Simulation summary

Hf8C5 (space group R-3m), +1% biaxial strain in the (0001) plane / r²SCAN / N(E) within ~0.4 eV of EF: 0.377 states/eV per atom / energy difference ΔE with respect to the unstrained lattice: 3.891 meV/atom / mean biaxial stress (tension positive): 4.108 GPa
Ti2NbCN2 (space group Amm2) / PBE / N(E) within ~0.4 eV of EF: 0.383 states/eV per atom
NaNiO2 (space group Cmcm), spins alternating (010) planes / LDA (remark: doubtful: the average over energy may be far from the value at the Fermi level itself, and can even change the other way) / N(E) within ~0.4 eV of EF: 0.428 states/eV per atom
Hf5TiN6 (space group P4/mmm), +2% uniaxial strain along [100], other dimensions held / PBEsol / N(E) within ~0.4 eV of EF: 0.341 states/eV per atom / energy difference ΔE with respect to the unstrained lattice: 6.561 meV/atom / axial stress under uniaxial loading (tensile positive): 9.411 GPa
MgPdTe4 (space group P21/c), -0.5% biaxial strain in the (010) plane / PBEsol / N(E) within ~0.4 eV of EF: 0.458 states/eV per atom / energy difference ΔE with respect to the unstrained lattice: 0.297 meV/atom / mean biaxial stress (tension positive): -0.379 GPa
PdNi2 (space group I4/mmm), spins alternating (100) planes / WC (remark: doubtful) / N(E) within ~0.4 eV of EF: 2.048 states/eV per atom
Co2RhNiP2 (space group P-62m), -1% uniaxial strain along [0001] / PBE (remark: doubtful) / N(E) within ~0.4 eV of EF: 0.797 states/eV per atom / spin polarization P close to the Fermi level: -39.14 %
ζ-Fe2N-type W2C, +0.8% uniaxial strain along [001] / PBEsol / N(E) within ~0.4 eV of EF: 0.469 states/eV per atom / energy difference ΔE with respect to the unstrained lattice: 0.967 meV/atom / axial stress under uniaxial loading (tensile positive): 3.285 GPa
NbW2Mo3C6 (space group P3m1) / RPBE / N(E) within ~0.4 eV of EF: 0.288 states/eV per atom
Pt4Pb7Sb (space group R3) / revTPSS / N(E) within ~0.4 eV of EF: 0.487 states/eV per atom
TiTaNbCo9 (space group P4mm), -2% biaxial strain in the (001) plane / PBEsol / N(E) within ~0.4 eV of EF: 1.141 states/eV per atom
V2GaO4 (space group Fd-3m), -1% biaxial strain in the (110) plane / LDA / N(E) within ~0.4 eV of EF: 0.656 states/eV per atom / energy difference ΔE with respect to the unstrained lattice: 1.782 meV/atom / mean biaxial stress (tension positive): -2.748 GPa